First-principles data

Tl2BrCl [R-3m] by a fit to the RPA's screening (on r2SCAN's bands) -> inverse screening length μ 1.14 Å⁻¹
Al4ScCu3O12 [Im-3, #204], compare: mixture by RPBE -> V_RPBE 9.33 Å³/atom, ΔE_f (RPBE) -1.868 eV/atom
cubic lanthanum cobaltite [Pm-3m, #221] by r2SCAN -> mass density 7.50 g/cm3, cohesive energy 5.95 eV/atom [measured: LaCoO3 (perovskite, R-3c): density 7.3 g/cm³ (from unit-cell volume)]
Ag2Cs3O4 [Cmcm, #63], compare: mixture by RPBE against the same mixture -> E_RPBE(compound) − E_RPBE(competing-phase mixture) 77 meV atom⁻¹
Li2Cu5S5 [P3m1] by r2SCAN -> mass density 4.30 g/cm3, cohesive energy 3.62 eV/atom, total density of states (TDOS) at E_F 0.649 per eV per atom
lithium cuprate (Li2CuO2) [C2/m, #12] by constrained RPA (on PBEsol's bands without spin) -> cRPA Hubbard U for the frontier d bands 3.6 eV, cRPA U/W ratio of the frontier d bands 3.19, ratio (cost of electron transfer between two ions)/(orbital broadening by hopping) 3.95
CdClF [Imma, #74] by r2SCAN -> formation energy -1.89 eV/atom
CrPtLiO4 [Imma, #74] by r2SCAN -> V/N 10.7 Å³/atom